Computed values

[HSE06-D3(BJ)//r²SCAN+rVV10] hydroxylated monoclinic HfO2(-111) surface with 2.3 terminal and 2.3 bridging OH groups per nm², reaction O-H* + Ru(EtCp)2 → O-Ru(EtCp)* + EtCpH (Ru(EtCp)2 = bis(ethylcyclopentadienyl)ruthenium) at a full inhibitor layer of (dimethylamino)trimethylsilane (bound by SiMe3(NMe2) + H* → SiC3H9* + C2H7N; 3.1 per nm²), less one molecule per cell,, cell footprint 1.31 nm² (remark: not checked against measurements; the reference layer relaxed to a lower form): transition-state energy (relative to the separated reactants) = 1.75 eV, activation barrier (from the adsorbed state) = 2.55 eV, shift of the transition-state energy by the inhibitor (inhibited less uninhibited surface, each at its best site) = 0.78 eV, reaction energy (from the separated reactants to the adsorbed products) = 1.74 eV, reaction energy (from the separated reactants to the separated products) = 2.05 eV
[r²SCAN+rVV10] bare Ru(0001), methanesulfonic acid adsorbed, 1.01 nm² cell (remark: a lower, reacted state exists): harmonic entropy of adsorption (250 °C, 1 bar) = -173 J/(mol K)